{"compound": "L12 ScGa₃", "space_group": "Pm3̄m", "method": "HSE06", "remark": "not checked against measurements", "total Fermi surface area, summed over both spins [Å⁻²]": 32.9, "⟨vF⟩ [×10⁵ m/s]": 10.4, "DOS at EF [states/(eV atom)]": 0.391}
{"compound": "hexagonal Zr₄Al₃", "space_group": "P6/mmm", "method": "RPBE", "remark": "not checked against measurements", "total Fermi surface area, summed over both spins [Å⁻²]": 17.8, "⟨vF⟩ [×10⁵ m/s]": 4.90, "DOS at EF [states/(eV atom)]": 0.512}
{"compound": "ε1-Cu₃Ge", "space_group": "Pmmn", "system": "with the a axis shorter than b", "method": "TASK", "remark": "not checked against measurements", "total Fermi surface area, summed over both spins [Å⁻²]": 32.3, "⟨vF⟩ [×10⁵ m/s]": 10.3, "DOS at EF [states/(eV atom)]": 0.248}
{"compound": "Ni5Ga3", "space_group": "Cmmm", "system": "with the a axis shorter than b", "method": "PBEsol", "remark": "not checked against measurements", "total Fermi surface area, summed over both spins [Å⁻²]": 23.8, "⟨vF⟩ [×10⁵ m/s]": 4.28, "DOS at EF [states/(eV atom)]": 0.491}
{"compound": "6R-CaSi₂", "method": "PBEsol", "remark": "not checked against measurements", "total Fermi surface area, summed over both spins [Å⁻²]": 8.34, "⟨vF⟩ [×10⁵ m/s]": 6.63, "DOS at EF [states/(eV atom)]": 0.174}
{"compound": "Heusler MgNi₂In", "method": "TASK", "remark": "not checked against measurements", "total Fermi surface area, summed over both spins [Å⁻²]": 40.3, "⟨vF⟩ [×10⁵ m/s]": 7.16, "DOS at EF [states/(eV atom)]": 0.524}
{"compound": "tetragonal ordered PtCd₀.₅Zn₀.₅", "space_group": "P4/mmm", "method": "TASK", "remark": "not checked against measurements", "total Fermi surface area, summed over both spins [Å⁻²]": 26.2, "⟨vF⟩ [×10⁵ m/s]": 13.2, "DOS at EF [states/(eV atom)]": 0.215}
{"compound": "Heusler Pd₂ScAl", "method": "PBEsol", "remark": "not checked against measurements; the lattice has imaginary phonons at 295 K in one or more functionals", "total Fermi surface area, summed over both spins [Å⁻²]": 31.8, "⟨vF⟩ [×10⁵ m/s]": 6.57, "DOS at EF [states/(eV atom)]": 0.486}
{"compound": "D022 TaNi₃", "method": "r2SCAN+SOC", "remark": "not checked against measurements", "total Fermi surface area, summed over both spins [Å⁻²]": 22.8, "⟨vF⟩ [×10⁵ m/s]": 5.07, "DOS at EF [states/(eV atom)]": 0.369}
{"compound": "tetragonal CaPd₂P₂", "space_group": "I4/mmm", "method": "r2SCAN", "remark": "not checked against measurements", "total Fermi surface area, summed over both spins [Å⁻²]": 23.1, "⟨vF⟩ [×10⁵ m/s]": 7.00, "DOS at EF [states/(eV atom)]": 0.347}
{"compound": "orthorhombic LaPd", "space_group": "Cmcm", "method": "r2SCAN+SOC", "remark": "not checked against measurements", "total Fermi surface area, summed over both spins [Å⁻²]": 24.7, "⟨vF⟩ [×10⁵ m/s]": 5.77, "DOS at EF [states/(eV atom)]": 0.703}
{"compound": "B2 ScAg", "space_group": "Pm-3m", "method": "PBEsol", "remark": "not checked against measurements", "total Fermi surface area, summed over both spins [Å⁻²]": 30.3, "⟨vF⟩ [×10⁵ m/s]": 5.24, "DOS at EF [states/(eV atom)]": 0.743}
{"compound": "RhSi", "space_group": "Pnma", "method": "LAK", "remark": "not checked against measurements", "total Fermi surface area, summed over both spins [Å⁻²]": 10.4, "⟨vF⟩ [×10⁵ m/s]": 3.75, "DOS at EF [states/(eV atom)]": 0.256}
{"compound": "CaZn5", "space_group": "P6/mmm", "method": "PBEsol", "remark": "not checked against measurements", "total Fermi surface area, summed over both spins [Å⁻²]": 26.1, "⟨vF⟩ [×10⁵ m/s]": 9.24, "DOS at EF [states/(eV atom)]": 0.327}
{"compound": "cubic TaN", "method": "r2SCAN", "remark": "not checked against measurements; the lattice has imaginary phonons at 295 K in one or more functionals", "total Fermi surface area, summed over both spins [Å⁻²]": 66.0, "⟨vF⟩ [×10⁵ m/s]": 11.4, "DOS at EF [states/(eV atom)]": 0.386}
{"compound": "CaNiN", "space_group": "P42/mmc", "method": "HSE06", "remark": "not checked against measurements; this method has a lower state, which isn't used", "total Fermi surface area, summed over both spins [Å⁻²]": 22.2, "⟨vF⟩ [×10⁵ m/s]": 5.87, "DOS at EF [states/(eV atom)]": 0.347}
{"compound": "Cr3Si-type Mo₃Al", "method": "r2SCAN", "remark": "not checked against measurements", "total Fermi surface area, summed over both spins [Å⁻²]": 21.2, "⟨vF⟩ [×10⁵ m/s]": 5.21, "DOS at EF [states/(eV atom)]": 0.417}
{"compound": "cubic PtCu₃", "space_group": "Pm3̄m", "method": "r2SCAN (VASP)", "remark": "not checked against measurements", "total Fermi surface area, summed over both spins [Å⁻²]": 35.8, "⟨vF⟩ [×10⁵ m/s]": 7.94, "DOS at EF [states/(eV atom)]": 0.473}
{"compound": "ScCo2Si2", "space_group": "I4/mmm", "method": "RPBE", "remark": "not checked against measurements", "total Fermi surface area, summed over both spins [Å⁻²]": 21.1, "⟨vF⟩ [×10⁵ m/s]": 4.28, "DOS at EF [states/(eV atom)]": 0.546}
{"compound": "CaNi2Si2", "space_group": "I4/mmm", "method": "r2SCAN+SOC", "remark": "not checked against measurements", "total Fermi surface area, summed over both spins [Å⁻²]": 32.1, "⟨vF⟩ [×10⁵ m/s]": 5.82, "DOS at EF [states/(eV atom)]": 0.541}
{"compound": "L21 ScNi₂Ga", "method": "TASK", "remark": "not checked against measurements", "total Fermi surface area, summed over both spins [Å⁻²]": 35.0, "⟨vF⟩ [×10⁵ m/s]": 5.49, "DOS at EF [states/(eV atom)]": 0.541}
{"compound": "hexagonal LuCd₂", "space_group": "P6/mmm", "method": "TASK", "remark": "not checked against measurements; the lattice has imaginary phonons at 295 K in one or more functionals", "total Fermi surface area, summed over both spins [Å⁻²]": 28.5, "⟨vF⟩ [×10⁵ m/s]": 8.91, "DOS at EF [states/(eV atom)]": 0.528}
{"compound": "A15 Nb₃Al", "method": "TASK", "remark": "not checked against measurements; the lattice has imaginary phonons at 295 K in one or more functionals", "total Fermi surface area, summed over both spins [Å⁻²]": 38.6, "⟨vF⟩ [×10⁵ m/s]": 3.26, "DOS at EF [states/(eV atom)]": 1.51}
{"compound": "B2 ScAl", "space_group": "Pm-3m", "method": "HSE06", "remark": "not checked against measurements", "total Fermi surface area, summed over both spins [Å⁻²]": 15.6, "⟨vF⟩ [×10⁵ m/s]": 6.47, "DOS at EF [states/(eV atom)]": 0.295}
{"compound": "orthorhombic Pd₂B", "space_group": "Pnnm", "method": "HSE06", "remark": "not checked against measurements", "total Fermi surface area, summed over both spins [Å⁻²]": 24.9, "⟨vF⟩ [×10⁵ m/s]": 9.93, "DOS at EF [states/(eV atom)]": 0.209}
{"compound": "fluorite-type AuIn₂", "method": "r2SCAN", "remark": "not checked against measurements", "total Fermi surface area, summed over both spins [Å⁻²]": 27.5, "⟨vF⟩ [×10⁵ m/s]": 13.0, "DOS at EF [states/(eV atom)]": 0.332}
{"compound": "Pd5AgP", "space_group": "P4/mmm", "method": "r2SCAN", "remark": "not checked against measurements", "total Fermi surface area, summed over both spins [Å⁻²]": 23.5, "⟨vF⟩ [×10⁵ m/s]": 6.59, "DOS at EF [states/(eV atom)]": 0.374}
{"compound": "tetragonal Ta₂Si", "space_group": "I4/mcm", "method": "r2SCAN+SOC", "remark": "not checked against measurements", "total Fermi surface area, summed over both spins [Å⁻²]": 13.1, "⟨vF⟩ [×10⁵ m/s]": 4.21, "DOS at EF [states/(eV atom)]": 0.350}
{"compound": "cubic LiPd₂Sn", "space_group": "Fm3̄m", "method": "PBEsol", "remark": "not checked against measurements; the lattice has imaginary phonons at 295 K in one or more functionals", "total Fermi surface area, summed over both spins [Å⁻²]": 37.4, "⟨vF⟩ [×10⁵ m/s]": 9.27, "DOS at EF [states/(eV atom)]": 0.392}
{"compound": "tetragonal Cu₂Sb", "space_group": "P4/nmm", "method": "PBEsol", "remark": "not checked against measurements", "total Fermi surface area, summed over both spins [Å⁻²]": 27.5, "⟨vF⟩ [×10⁵ m/s]": 9.84, "DOS at EF [states/(eV atom)]": 0.290}
{"compound": "orthorhombic NbPd₂", "space_group": "Immm", "method": "TASK", "remark": "not checked against measurements", "total Fermi surface area, summed over both spins [Å⁻²]": 35.6, "⟨vF⟩ [×10⁵ m/s]": 6.60, "DOS at EF [states/(eV atom)]": 0.547}
{"compound": "θ-CuAl2", "space_group": "I4/mcm", "method": "TASK", "remark": "not checked against measurements", "total Fermi surface area, summed over both spins [Å⁻²]": 36.4, "⟨vF⟩ [×10⁵ m/s]": 12.3, "DOS at EF [states/(eV atom)]": 0.293}